gaseous PMe2(NHtBu)⁺, doublet, cation of: (tert-butylamino)dimethylphosphine by ωB97X-D3(BJ) → P-C distance (center to ligand) 1.801 Å, P-N distance 1.634 Å, C-P-C angle 110 degrees, smallest C-P-N angle 107 degrees, largest C-P-N angle 113 degrees
gaseous PMe3 by PBE0-D3(BJ) → P-C distance (centre to ligand) 1.839 Å, intrinsic atomic orbital charge on the central P 0.57 e, Bader charge on the central P 1.55 e
gaseous P(CF3)Cl2 by PBE0-D3(BJ) → P-C distance (centre to ligand) 1.909 Å, P-Cl distance (centre to ligand) 2.037 Å, intrinsic atomic orbital charge on the central P 0.62 e, Bader charge on the central P 1.60 e
gaseous PMe2(NEtMe) by PBE0-D3(BJ) → P-C distance (centre to ligand) 1.835 Å, P-N distance (centre to ligand) 1.701 Å, intrinsic atomic orbital charge on the central P 0.70 e, Bader charge on the central P 1.77 e